- 5-layer MoSe2 multilayer stacked AbA BcB CaC AbA CaC from the bottom up, stacking notation starts at the bottom, capitals mark anions: r²SCAN+rVV10 (remark: not checked against measurements) mean electrostatic potential at layer 5's atoms minus layer 4's (from the bottom) 38.3 mV, electron transfer upward from layer 4 to layer 5 -1.42 ×10¹² cm⁻²